DFT results

formula & space group & case & functional & remark & result \\
\hline
orthorhombic Mg3HfTi2Ni6 & #65 & - & DFT (PBEsol) & - & near-Fermi-level density of states (DOS, window half-width ≈ 0.4 eV) 0.703 states/eV per atom \\
triclinic C14H12N2O4 & #2 & - & rVV10 & doubtful & hole effective mass (harmonic mean over directions) 3.977 m_0 \\
tetragonal Pb2ZnOsO6 & #87 & - & HSE06 hybrid DFT & - & calculated E_g 0.00 eV \\
rhombohedral Sb3S4 & #166 & - & DFT-LDA & - & lowest zone-center optical phonon frequency (negative if imaginary) 48.57 1/cm \\
tetragonal NbAu & #123 & - & HISS & - & calculated E_g 0.00 eV \\
PbSnSTe & P21/m & - & PET-OMAD-S (machine-learned potential) & - & formation energy -0.40 eV/atom \\
cubic TiGa7 & #225 & - & r2SCAN meta-GGA & - & atomic volume 16.6 Å3/atom \\
wurtz-kesterite Ag2FeSiS4 & - & +−+− spin arrangement & r2SCAN meta-GGA & - & maximum site-projected spin moment 3.305 μB; total energy with respect to the ferromagnetically initialised state -6.303 meV per Fe atom \\